Calculations on CuInSeS in No. 9 with r²SCAN yield an effective electron mass at 14° to the a direction of 0.076 mₑ, an electron effective mass along b of 0.078 mₑ and an effective electron mass at 14° to the ab-plane normal of 0.083 mₑ.